the aqueous equilibrium [Ce(C2H7O7P2)(H2O)6]²⁺ ⇌ [Ce(C2H6O7P2)(H2O)6]⁺ + H⁺, ligand, in any protonation state: 1-hydroxyethane-1,1-diphosphonate; ωB97M-V/SMD//B3LYP-D4 with no outer waters and a literature proton hydration energy (remark: this method missed its lab check; the method's mean absolute error on like measurements is 4.1 log units); acid dissociation exponent at 25 °C -2.7; standard Gibbs free energy of reaction at 25 °C -15.7 kJ mol⁻¹
the aqueous equilibrium [La(C2H7O7P2)(H2O)7]²⁺ ⇌ [La(C2H6O7P2)(H2O)6]⁺ + H2O + H⁺, ligand, in any protonation state: 1-hydroxyethane-1,1-diphosphonate; PBE0-D3(BJ)/SMD//B3LYP-D4 with 12 explicit outer waters (remark: the same calculation in ωB97M-V/SMD missed its lab check; the method's mean absolute error on like measurements is 2.2 log units); acid dissociation exponent at 25 °C -3.8
formation of neutral [Mn(SO4)(H2O)5] and H⁺ from the [Mn(HSO4)(H2O)5]⁺ cation in water, ligand, in any protonation state: sulfate; r2SCAN-D4/SMD//B3LYP-D4 with 12 explicit outer waters (remark: the same calculation in ωB97M-V/SMD missed its lab check; the method's mean absolute error on like measurements is 2.6 log units); acid dissociation exponent at 25 °C -0.7
reaction [Ti(C6H4O2)2(H2O)2](aq) ⇌ [Ti(C6H4O2)2(OH)(H2O)]⁻(aq) + H⁺(aq), ligand, in any protonation state: catecholate; r2SCAN-D4/SMD//B3LYP-D4 with no outer waters and a literature proton hydration energy (remark: the same calculation in ωB97M-V/SMD missed its lab check; the method's mean absolute error on like measurements is 4.0 log units); acid dissociation exponent at 25 °C 1.1
reaction [Cd(C2O4)(H2O)4](aq) ⇌ [Cd(C2O4)(OH)(H2O)2]⁻(aq) + H2O + H⁺(aq), ligand, in any protonation state: oxalate; ωB97M-V/SMD//B3LYP-D4 with no outer waters and a literature proton hydration energy (remark: this method missed its lab check; the method's mean absolute error on like measurements is 4.1 log units); acid dissociation exponent at 25 °C 9.2; standard Gibbs free energy of reaction at 25 °C 52.7 kJ mol⁻¹
formation of neutral [Pd(C2H4NO2)(OH)(H2O)] and H⁺ from the [Pd(C2H4NO2)(H2O)2]⁺ cation in water, ligand, in any protonation state: glycinate; ωB97M-V/SMD//B3LYP-D4 with 12 explicit outer waters (remark: this method missed its lab check; the method's mean absolute error on like measurements is 1.6 log units); acid dissociation exponent at 25 °C 6.2; standard Gibbs free energy of reaction at 25 °C 35.6 kJ mol⁻¹
reaction [BaF(H2O)7]⁺ ⇌ [BaF(OH)(H2O)4] + 2 H2O + H⁺ in aqueous solution; PBE0-D3(BJ)/SMD//B3LYP-D4 with 12 explicit outer waters (remark: the same calculation in ωB97M-V/SMD missed its lab check; the method's mean absolute error on like measurements is 2.2 log units); acid dissociation exponent at 25 °C 13.6
reaction [Co(C3H3O4)(H2O)5]²⁺ ⇌ [Co(C3H2O4)(H2O)4]⁺ + H2O + H⁺ in aqueous solution, ligand, in any protonation state: malonate; LC-ωPBE-D3(BJ)/SMD//B3LYP-D4 with no outer waters and a literature proton hydration energy (remark: the same calculation in ωB97M-V/SMD missed its lab check; the method's mean absolute error on like measurements is 4.1 log units); acid dissociation exponent at 25 °C -6.0
reaction [WOCl(OH)2(H2O)2](aq) ⇌ [WOCl(OH)3(H2O)]⁻(aq) + H⁺(aq); ωB97M-V/SMD//B3LYP-D4 with 12 explicit outer waters (remark: this method missed its lab check; the method's mean absolute error on like measurements is 1.6 log units); acid dissociation exponent at 25 °C 3.7; standard Gibbs free energy of reaction at 25 °C 20.9 kJ mol⁻¹
formation of neutral [Ca(NO3)(OH)(H2O)5] and H⁺ from the [Ca(NO3)(H2O)6]⁺ cation in water, ligand, in any protonation state: nitrate; LC-ωPBE-D3(BJ)/SMD//B3LYP-D4 with no outer waters and a literature proton hydration energy (remark: the same calculation in ωB97M-V/SMD missed its lab check; the method's mean absolute error on like measurements is 4.1 log units); acid dissociation exponent at 25 °C 18.5
ionization equilibrium [Pb(SO4)(H2O)3] + H2O ⇌ H⁺ + [Pb(SO4)(OH)(H2O)3]⁻ in water, ligand, in any protonation state: sulfate; PBE0-D3(BJ)/SMD//B3LYP-D4 with 12 explicit outer waters (remark: the same calculation in ωB97M-V/SMD missed its lab check; the method's mean absolute error on like measurements is 2.2 log units); acid dissociation exponent at 25 °C 7.5
reaction [WO(C6H4O2)(C6H5O2)(OH)](aq) ⇌ [WO(C6H4O2)2(OH)]⁻(aq) + H⁺(aq), ligand, in any protonation state: catecholate; ωB97M-V/SMD//B3LYP-D4 with no outer waters and a literature proton hydration energy (remark: this method missed its lab check; the method's mean absolute error on like measurements is 4.1 log units); acid dissociation exponent at 25 °C -2.3; standard Gibbs free energy of reaction at 25 °C -12.9 kJ mol⁻¹
aqueous deprotonation with ligand loss [Y(C6H4O2)(H2O)7]⁺ → [Y(C6H4O2)(OH)(H2O)5] + H2O + H⁺, ligand, in any protonation state: catecholate; ωB97M-V/C-PCM//B3LYP-D4 with no outer waters and a literature proton hydration energy (remark: the same calculation in ωB97M-V/SMD missed its lab check); acid dissociation exponent at 25 °C 7.2
the aqueous equilibrium [CeCl2(H2O)6]²⁺ ⇌ [CeCl2(OH)(H2O)4]⁺ + H2O + H⁺; PBE0-D3(BJ)/SMD//B3LYP-D4 with 12 explicit outer waters (remark: the same calculation in ωB97M-V/SMD missed its lab check; the method's mean absolute error on like measurements is 2.2 log units); acid dissociation exponent at 25 °C -3.2
reaction [Pd(SO4)(H2O)3](aq) ⇌ [Pd(SO4)(OH)(H2O)2]⁻(aq) + H⁺(aq), ligand, in any protonation state: sulfate; r2SCAN-D4/SMD//B3LYP-D4 with 12 explicit outer waters (remark: the same calculation in ωB97M-V/SMD missed its lab check; the method's mean absolute error on like measurements is 2.6 log units); acid dissociation exponent at 25 °C 6.0
the aqueous equilibrium [Ba(C4H4O6)(H2O)6] ⇌ [Ba(C4H4O6)(OH)(H2O)5]⁻ + H⁺, ligand, in any protonation state: L-tartrate; PBE0-D3(BJ)/SMD//B3LYP-D4 with no outer waters and a literature proton hydration energy (remark: the same calculation in ωB97M-V/SMD missed its lab check; the method's mean absolute error on like measurements is 4.1 log units); acid dissociation exponent at 25 °C 17.8
aqueous equilibrium [Ce(C2HO4)(H2O)8]³⁺ ⇌ [Ce(C2O4)(H2O)6]²⁺ + 2 H2O + H⁺, ligand, in any protonation state: oxalate; PBE0-D3(BJ)/SMD//B3LYP-D4 with 12 explicit outer waters (remark: the same calculation in ωB97M-V/SMD missed its lab check; the method's mean absolute error on like measurements is 2.2 log units); acid dissociation exponent at 25 °C -10.9
reaction [Ni(CH2N5)2(H2O)4](aq) ⇌ [Ni(CH2N5)2(OH)(H2O)3]⁻(aq) + H⁺(aq), ligand, in any protonation state: 5-aminotetrazolate; r2SCAN-D4/SMD//B3LYP-D4 with 12 explicit outer waters (remark: the same calculation in ωB97M-V/SMD missed its lab check; the method's mean absolute error on like measurements is 2.6 log units; a species may have a lower form); acid dissociation exponent at 25 °C 8.5
the aqueous equilibrium [MoO2(HPO4)(OH)(H2O)2]⁻ ⇌ [MoO3(HPO4)]²⁻ + 2 H2O + H⁺, ligand, in any protonation state: phosphate; ωB97M-V/C-PCM//B3LYP-D4 with no outer waters and a literature proton hydration energy (remark: the same calculation in ωB97M-V/SMD missed its lab check); acid dissociation exponent at 25 °C 4.4
ionization of [ScCl(H2O)5]²⁺ in water to H⁺ and the conjugate base [ScCl(OH)(H2O)4]⁺; LC-ωPBE-D3(BJ)/SMD//B3LYP-D4 with no outer waters and a literature proton hydration energy (remark: the same calculation in ωB97M-V/SMD missed its lab check; the method's mean absolute error on like measurements is 4.1 log units); acid dissociation exponent at 25 °C 1.9
[TaO(C6H4O2)(OH)2(H2O)]⁻ = [TaO(C6H4O2)(OH)3]²⁻ + H⁺ (aqueous), ligand, in any protonation state: catecholate; PBE0-D3(BJ)/SMD//B3LYP-D4 with no outer waters and a literature proton hydration energy (remark: the same calculation in ωB97M-V/SMD missed its lab check; the method's mean absolute error on like measurements is 4.1 log units); acid dissociation exponent at 25 °C 13.1
ionization of [Ce(C2HO4)(H2O)7]²⁺ in water to H⁺ and the conjugate base [Ce(C2O4)(H2O)7]⁺, ligand, in any protonation state: oxalate; LC-ωPBE-D3(BJ)/SMD//B3LYP-D4 with no outer waters and a literature proton hydration energy (remark: the same calculation in ωB97M-V/SMD missed its lab check; the method's mean absolute error on like measurements is 4.1 log units); acid dissociation exponent at 25 °C 0.4
aqueous deprotonation with ligand loss [Ba(C2H4NO2)(H2O)8]⁺ → [Ba(C2H4NO2)(OH)(H2O)6] + H2O + H⁺, ligand, in any protonation state: glycinate; PBE0-D3(BJ)/SMD//B3LYP-D4 with 12 explicit outer waters (remark: the same calculation in ωB97M-V/SMD missed its lab check; the method's mean absolute error on like measurements is 2.2 log units); acid dissociation exponent at 25 °C 13.1
ionization of [La(H3SiO4)(H2O)7]²⁺ in water to H⁺ and the conjugate base [La(H3SiO4)(OH)(H2O)6]⁺, ligand, in any protonation state: silicate; ωB97M-V/SMD//B3LYP-D4 with no outer waters and a literature proton hydration energy (remark: this method missed its lab check; the method's mean absolute error on like measurements is 4.1 log units); acid dissociation exponent at 25 °C 9.7; standard Gibbs free energy of reaction at 25 °C 55.6 kJ mol⁻¹